Simulation summary

According to GGA-PBE, trigonal InAlSb2 (P3m1) (under biaxial strain of +2.4% in the (0001) plane, other dimensions fixed) has a lowest optical phonon at the zone centre (negative if imaginary) of 37.29 cm⁻¹.
According to GGA-PBEsol, ZrTi2 (P6/mmm) (+1% biaxial strain in the (0001) plane) has a lowest optical phonon at the zone centre (negative if imaginary) of 110.8 cm⁻¹.
According to SevenNet-0 (machine-learned potential), orthorhombic InGaSTe (Fmmm) has a lowest optical phonon at the zone centre (negative if imaginary) of -75.44 cm⁻¹.
At the PET-OMat-S (machine-learned potential) level, monoclinic NaLiSb2Se4 (Cm) shows a lowest optical phonon at the zone centre (negative if imaginary) of -44.34 cm⁻¹.
According to PET-OMat-S (machine-learned potential), cubic NbTaMo2 (Fm-3m) (with the lattice vectors of NbWMo2) has a lowest optical phonon at the zone centre (negative if imaginary) of 187.9 cm⁻¹.
At the SevenNet-l3i5+D3(BJ) (machine-learned potential) level, Sn2GeSiO8 (Cmmm) shows a lowest optical phonon at the zone centre (negative if imaginary) of 119.8 cm⁻¹.
According to r2SCAN meta-GGA, tetragonal Cs3NbO8 (I-42m) has a lowest optical phonon at the zone centre (negative if imaginary) of 41.10 cm⁻¹, a mean electronic relative permittivity of 2.811, a long-wavelength refractive index (mean over directions) of 1.677 and a birefringence (extraordinary less ordinary index) of 0.002.
According to revPBE, rhombohedral InGaAsSb (R3m) ((0001) in-plane biaxial strain of +3.6%) has a lowest optical phonon at the zone centre (negative if imaginary) of 42.36 cm⁻¹.
According to GGA-PBEsol, orthorhombic KLaHf2O6 (Amm2) has a lowest optical phonon at the zone centre (negative if imaginary) of -27.16 cm⁻¹.
At the rigid-ion Morse (force field) level, rhombohedral Mg2TiSiO6 (R3) (uniaxially strained by +3% along [0001], zero transverse strain) shows a lowest optical phonon at the zone centre (negative if imaginary) of 174.6 cm⁻¹.
At the PET-MAD-S 1.6 (machine-learned potential) level, tetragonal LaAlPb (I41md) shows a lowest optical phonon at the zone centre (negative if imaginary) of -75.75 cm⁻¹.
According to DFT-LDA, ZrSiS (P4/nmm) has a lowest optical phonon at the zone centre (negative if imaginary) of 135.9 cm⁻¹.
According to PET-OMat-S (machine-learned potential), orthorhombic Sc2AlN3 (Immm) has a lowest optical phonon at the zone centre (negative if imaginary) of 24.72 cm⁻¹.
At the SevenNet-0 (machine-learned potential) level, rutile FeF2 (P42/mnm) (+1% uniaxial strain along [001]) shows a lowest optical phonon at the zone centre (negative if imaginary) of 81.70 cm⁻¹.
At the GGA-PBEsol level, trigonal GaY2N3 (P3m1) shows a lowest optical phonon at the zone centre (negative if imaginary) of 48.06 cm⁻¹ and a mean electronic relative permittivity of 7.438.
At the GGA-PBEsol level, a nanosheet of Hf2ZrS2Se4 (+2.25% in-plane uniaxial strain perpendicular to the shortest lattice vector) shows a lowest optical phonon at the zone centre (negative if imaginary) of 49.70 cm⁻¹.